Computed values

- wurtzite AlN with Zn on 8.33% of the cation sites and Zr on 8.33% of the cation sites, (0001) film at +2% biaxial strain, one quasi-random Al40Zn4Zr4N48 cell, uniform polarization reversal through the layered hexagonal structure: r2SCAN+rVV10 mean anion travel with respect to the cation sublattice 1.057 Å, anion effective charge Z_eff averaged over its displacement -3.02 e
- wurtzite ZnO with 8.33% Li and 8.33% Al on the cation sublattice, zero stress, single Zn40Li4Al4O48 SQS, homogeneous polarization switching via the nonpolar h-BN-like phase: r2SCAN+rVV10 mean anion travel with respect to the cation sublattice 1.212 Å, anion effective charge Z_eff averaged over its displacement -2.01 e
- polar orthorhombic (Pca21) Hf0.5Zr0.5O2 with Ta on 12.5% of the cation sites and N on 6.25% of the anion sites, stress-free, one quasi-random Hf14Zr14Ta4O60N4 cell, uniform polarization reversal with oxygen crossing the cation planes, through Pbcm: r2SCAN+rVV10 mean anion travel with respect to the cation sublattice 0.687 Å, anion effective charge Z_eff averaged over its displacement -2.03 e
- holmium-doped HfO2 in the polar Pca2_1 phase, Ho on 6.25% of cation sites with compensating V_O on 1.56% of O sites, stress-free, single Hf30Ho2O63 special quasirandom structure, collective polarization reversal through the nonpolar tetragonal intermediate: r2SCAN+rVV10 (remark: the tetragonal structure is distorted) mean anion travel with respect to the cation sublattice 0.537 Å, anion effective charge Z_eff averaged over its displacement -1.95 e
- polar orthorhombic (Pca21) HfO2 with Al on 12.5% of the cation sites and Mo on 6.25% of the cation sites, zero pressure, single Hf26Al4Mo2O64 SQS realization, uniform (no nucleation or domain walls) switching via Pbcm with through-plane O displacement past the cations: r2SCAN+rVV10 mean anion travel with respect to the cation sublattice 0.818 Å, anion effective charge Z_eff averaged over its displacement -2.04 e
- lanthanum-doped ZrO2 in the polar Pca2_1 phase, La on 6.25% of cation sites with compensating V_O on 1.56% of O sites, (001) film, +2% biaxial strain, Zr30La2O63 SQS cell, homogeneous polarization switching via Pbcm with O crossing the cation planes: r2SCAN+rVV10 mean anion travel with respect to the cation sublattice 0.748 Å, anion effective charge Z_eff averaged over its displacement -2.08 e
- wurtzite GaN with 4.17% Sr and 4.17% Sn on the cation sublattice, zero stress, single Ga44Sr2Sn2N48 SQS, homogeneous polarization switching via the nonpolar h-BN-like phase: r2SCAN+rVV10 mean anion travel with respect to the cation sublattice 1.281 Å, anion effective charge Z_eff averaged over its displacement -2.98 e
- polar orthorhombic Hf0.5Zr0.5O2 (space group Pca2_1) with 3.12% of the cations replaced by Sc and 1.56% of the anions replaced by H, stress-free, single Zr16Hf15ScO63H special quasirandom structure, collective polarization reversal through the nonpolar tetragonal intermediate: r2SCAN+rVV10 mean anion travel with respect to the cation sublattice 0.569 Å, anion effective charge Z_eff averaged over its displacement -1.93 e